r2SCAN gives Ca on C's site in 4H-SiC (space group P63mc) (on the 2b site with 4 Si neighbours at a mean 1.88 Å) a shortest Ca–Si bond length, q = +4 of 2.40 Å, a Ca displacement from the ideal lattice site, charge state +4 of 1.08 Å, a shortest Ca–Si bond length, q = +3 of 2.42 Å, a Ca displacement from the ideal lattice site, charge state +3 of 0.98 Å, a shortest Ca–Si bond length, q = +2 of 2.41 Å and a Ca displacement from the ideal lattice site, charge state +2 of 0.98 Å.